Compound & Symmetry & System & Method & Isotropic ¹³C hyperfine coupling a [MHz] & Axial ¹³C hyperfine coupling b (A∥ = a + 2b) [MHz] & Net spin on the atom (in its Voronoi cell) [electrons] \\
\hline
C & Fd$\bar{3}$m, No. 227 & substitutional Mo atom (MoC), charge -1, spin 1/2, about D2d symmetry, nucleus: C with 4 C at 1.52 to 1.55 Å, 3.93 Å from the atom with the most spin, mean of 4 alike & PBEsol on HSE06 geometries & 3.77 & 0.74 & 0.005 \\
4H-SiC & - & B–P defect pair (BC–PC), 4H polytype, charge +1, spin 1/2, on the quasi-cubic site of C and the quasi-cubic site of C, about C1 symmetry, nucleus: C with 4 Si at 1.88 to 1.90 Å, 3.07 Å from the atom with the most spin & PBEsol on HSE06 geometries & 12.0 & 6.84 & 0.065 \\